DFT results

We ran r2SCAN on Au on 6H-SiC(0001) and found that its interface energy is 1.37 J/m².